First-principles data

| Compound | Symmetry | Method | Shear modulus of elasticity [GPa] | Modulus of elasticity in tension [GPa] | Negative ratio of transverse to axial strain | Crystallographic density D_x [g cm⁻³] | Bulk modulus [GPa] | A_U |
|---|---|---|---|---|---|---|---|---|
| BaSrIn2 | Pmm2 | r2SCAN meta-GGA | 12.7 | 32.6 | 0.28 | 5.34 | 23.9 | 1.3 |
| Sc2Co5B4 | Fmmm | r2SCAN meta-GGA | 121 | 306 | 0.26 | 6.25 | 211 | 0.21 |
| SrRhIrO6 | P312, No. 149 | r2SCAN meta-GGA | 40.0 | 106 | 0.33 | 6.35 | 93.4 | 0.82 |
| CaNi4As2 | P4_2/mnm, No. 136 | r2SCAN meta-GGA | 65.6 | 171 | 0.30 | 7.22 | 141 | 0.29 |
| YTaSi | P4/nmm, No. 129 | r2SCAN meta-GGA | 61.8 | 157 | 0.27 | 7.96 | 112 | 2.1 |
| Na2LiRhH6 | P-3m1, No. 164 | r2SCAN meta-GGA | 14.3 | 35.0 | 0.22 | 2.33 | 20.9 | 3.4 |
| Ba2CuZn6Al | R-3m, No. 166 | r2SCAN meta-GGA | 26.4 | 68.3 | 0.29 | 5.79 | 54.6 | 0.50 |
| TlThF5 | P2_1/c, No. 14 | r2SCAN meta-GGA | 19.1 | 50.1 | 0.31 | 7.65 | 33.4 | 2.8 |
| Ca2Mg3Zn3Ge3 | P-62m, No. 189 | r2SCAN meta-GGA | 42.4 | 102 | 0.21 | 4.18 | 58.0 | 0.16 |
| RhPdSn4 | P4/mmm | r2SCAN meta-GGA | 32.4 | 87.7 | 0.35 | 8.65 | 99.6 | 0.01 |
| Ti2CuSb3 | P-4m2, No. 115 | r2SCAN meta-GGA | 53.9 | 137 | 0.27 | 7.35 | 101 | 0.44 |
| LiCa2C3H | P4/mbm, No. 127 | r2SCAN meta-GGA | 44.2 | 112 | 0.27 | 2.38 | 78.7 | 1.4 |